| Compound | Case | Theory | Remark | Result |
|---|---|---|---|---|
| ferroelectric orthorhombic HfO2 | scandium-zirconium pair (Sc(Hf)–Zr(Hf)) | r2SCAN meta-GGA | - | Eb for Sc(Hf)^{0} + Zr(Hf)^{0} → (Sc(Hf)–Zr(Hf))^{0} (energy released on pairing) 0.01 eV; Eb for Sc(Hf)^{-} + Zr(Hf)^{0} → (Sc(Hf)–Zr(Hf))^{-} (energy released on pairing) 0.02 eV |
| baddeleyite (ZrO2) | silicon-yttrium pair (Si(Zr)–Y(Zr)) | HSE06 hybrid DFT | the host may rearrange around Si_Zr–Y_Zr(+1); the host may rearrange around Y_Zr(+1) | Eb for Fermi level at the host's own trapped hole's level (energy released on pairing) 0.46 eV |